Q: What does DFT (PBEsol) give for AlB2-type LuB<sub>2</sub> (remark: without LO-TO splitting)?
A: The maximum zone-center phonon frequency (no LO-TO splitting) is 703 1/cm.